crystal, symmetry, case, method, remark, result
cubic GaRh, #198, under biaxial strain of -1% in the (001) plane, rSCAN, -, theoretical bandgap 0.00 eV
tetragonal Ni2TaHg, #123, -, r²SCAN, -, V/N 14.9 Å3/atom
monoclinic SnHgTl2S4, #5, -, rSCAN, doubtful, electron effective mass m* 0.43 m0
In2Ga2GeO8, C2/m, -2% biaxial strain in the (001) plane, GGA-PBEsol, -, electron effective mass m* 0.24 m0
trigonal IrNaS2, #164, -, MACE-MPA-0+D3(BJ) (machine-learned potential), -, V/N 17.6 Å3/atom
orthorhombic Rh2UGe2, #69, -, MACE-MPA-0 (machine-learned potential), -, E_form -0.54 eV atom⁻¹
orthorhombic AuCu5Co4Hf6, #38, under uniaxial strain of -0.8% in the [001] direction, AM05, -, electronic density of states near the Fermi level (within about 0.4 eV) 0.721 states/eV per atom
tetragonal MnHg4Se4Te, #82, -, PET-OMat-S (machine-learned potential), without LO-TO splitting, highest optical phonon frequency at Γ 198 cm^-1
WMnFeGa, P4222, -, LDA, doubtful: it includes the strain energy of another functional's geometry, E_form -0.09 eV atom⁻¹
trigonal In6N5As, #157, under uniaxial strain of -1.6% in the [11-20] direction, GGA-PBEsol, -, theoretical bandgap 0.00 eV
rhombohedral Ga5N2P2Sb, #160, -, r²SCAN, -, V/N 18.1 Å3/atom
Cu2MnF6, C2/m, -, GGA-PBEsol, -, electronic density of states near the Fermi level (within about 0.2 eV) 0.412 states/eV per atom; spin polarisation in the vicinity of the Fermi level 100 %; largest local magnetic moment (spin contribution) 3.380 μ_B
orthorhombic CS2, #64, at p = 1 GPa, rVV10, -, V/N 22.8 Å3/atom
Be6CdHgSe8, F-43m, on the lattice of Be6CdHgS8, LDA, -, theoretical lowest direct band-gap energy E_dir 2.104 eV
hexagonal AlFe3Ge2, #191, -, PET-OMat-S (machine-learned potential), -, softest optical mode frequency at q = 0 (negative if unstable) 118.4 cm^-1
monoclinic SiF4, #15, -, r²SCAN, -, theoretical lowest direct band-gap energy E_dir 8.908 eV